## InAl$_{5}$As$_{6}$ in P3m1
DFT-LDA results
remark: doubtful
effective mass of electrons: 0.08 m₀

## GaB7N8 in Imm2, at 1.5 GPa
r2SCAN+D4 results
effective mass of electrons: 0.56 m₀

## double perovskite strontium nickel molybdate in I4/m, +2% uniaxial strain along [100]
r²SCAN results
effective mass of electrons: 1.26 m₀

## In$_{2}$AlGaS$_{6}$ in R3
RPBE results
effective mass of electrons: 0.10 m₀

## Cd₆SeSTe₄ in P3, trigonal
DFT-LDA results
effective mass of electrons: 0.05 m₀

## Ca$_{2}$SrTi$_{3}$O$_{9}$ in Amm2
r²SCAN results
effective mass of electrons: 0.70 m₀

## SnSi$_{5}$Ge$_{6}$ in C2
GGA-PBEsol results
remark: doubtful
effective mass of electrons: 0.26 m₀

## BaSrZr$_{2}$O$_{6}$ in Amm2, +2.4% uniaxial strain along [001], other dimensions held
GGA-PBEsol results
effective mass of electrons: 0.55 m₀

## 14H-silicon carbide in P3m1, -3.6% biaxial strain in the (0001) plane
GLLB-SC results
effective mass of electrons: 0.58 m₀
expt.: unstrained SiC (6H, P63mc): electron mass 0.69 m_e

## Ga$_{7}$Te$_{10}$ in R32, at 8 GPa
r²SCAN results
effective mass of electrons: 0.31 m₀

## Si5GeN8 in Cc, +2% biaxial strain in the (001) plane
r²SCAN results
effective mass of electrons: 0.47 m₀

## Li$_{2}$TaNbO$_{6}$ in R$\bar{3}$, +1.6% biaxial strain in the (0001) plane
GGA-PBEsol results
effective mass of electrons: 0.59 m₀